r²SCAN on HSE06 geometries gives Os on Ge's site in rutile GeO2 in P42/mnm (charge +1, spin 3/2, about D2h symmetry, nucleus: Ge with 6 O at 1.87 to 1.95 Å, 3.48 Å from the atom with the most spin, mean of 4 alike) (remark: the ground state is unsure; the isotropic part lacks core polarization) a ⁷³Ge Fermi contact hyperfine interaction of -1.39 MHz and a uniaxial part (A∥ − A$_{iso}$)/2 of the Ge-73 hyperfine tensor of -0.14 MHz.
DD-PBE0 on HSE06 geometries gives P on Ge's site next to a vacancy of Ge in diamond-cubic Ge in Fd-3m (at the measured lattice, charge -2, spin 1/2, about Cs symmetry, nucleus: Ge with 4 Ge at 2.46 to 2.53 Å, 2.53 Å from the atom with the most spin, mean of 2 alike) (remark: probably depends on the cell's size; sensitive to the k-mesh; the isotropic part lacks core polarization) a ⁷³Ge Fermi contact hyperfine interaction of -23.4 MHz and a uniaxial part (A∥ − A$_{iso}$)/2 of the Ge-73 hyperfine tensor of -3.02 MHz.
HSE06 predicts that the magnesium–germanium complex (MgSi–GeSi) in low quartz (silicon(IV) oxide) (charge -1, spin 1/2, about C1 symmetry, nucleus: Ge with 4 O at 1.73 to 1.74 Å, part of the defect, 1.74 Å from the atom with the most spin) (remark: HSE06, which gave the structure, may spread the hole too far; the isotropic part lacks core polarization) has a ⁷³Ge Fermi contact hyperfine interaction of 17.1 MHz and a uniaxial part (A∥ − A$_{iso}$)/2 of the Ge-73 hyperfine tensor of -0.34 MHz.
HSE06 gives Ge on Si's site next to Hf on Si's site in β-Si3N4 in P63/m (charge -1, spin 1/2, about C1 symmetry, nucleus: Ge with 4 N at 1.79 to 1.83 Å, part of the defect, 3.33 Å from the atom with the most spin) (remark: this charge is never the stable one; the isotropic part lacks core polarization) a ⁷³Ge Fermi contact hyperfine interaction of -0.01 MHz and a uniaxial part (A∥ − A$_{iso}$)/2 of the Ge-73 hyperfine tensor of -0.11 MHz.
HSE06 predicts that Ni on Si's site in zinc-blende SiGe in F-43m (an ordered alloy, charge -1, spin 1/2, about Cs symmetry, nucleus: Ge with 4 Si at 2.40 Å, 6.1 Å from the atom with the most spin, mean of 2 alike) (remark: not the lowest state that a search found; not HSE06's ground state; the isotropic part lacks core polarization) has a ⁷³Ge Fermi contact hyperfine interaction of -7.35 MHz and a uniaxial part (A∥ − A$_{iso}$)/2 of the Ge-73 hyperfine tensor of -0.89 MHz.
DD-PBE0 on HSE06 geometries predicts that the fluorine–germanium complex ($\mathrm{F_{i}}$–$\mathrm{Ge_{Ga}}$) in wurtzite gallium mononitride (charge +1, spin 1/2, about C1 symmetry, nucleus: Ge with 4 N at 1.89 to 1.91 Å, part of the defect, 4.11 Å from the atom with the most spin) (remark: this charge is never the stable one; the isotropic part lacks core polarization) has a ⁷³Ge Fermi contact hyperfine interaction of 0.18 MHz and a uniaxial part (A∥ − A$_{iso}$)/2 of the Ge-73 hyperfine tensor of -0.06 MHz.
HSE06 gives the germanium–calcium complex (GeAl–CaAl) in sapphire (aluminum(III) oxide) (charge +2, spin 1, about C1 symmetry, nucleus: Ge with 6 O at 1.87 to 1.93 Å, part of the defect, 5.3 Å from the atom with the most spin) (remark: the isotropic part lacks core polarization) a ⁷³Ge Fermi contact hyperfine interaction of 0.12 MHz and a uniaxial part (A∥ − A$_{iso}$)/2 of the Ge-73 hyperfine tensor of -0.02 MHz.